Calculated properties

BEEF-vdW gives the titanium niobium molybdenum nitride Ti<sub>4</sub>NbMo<sub>3</sub>N<sub>4</sub> (I4mm) a volume of 12.3 Å³/atom.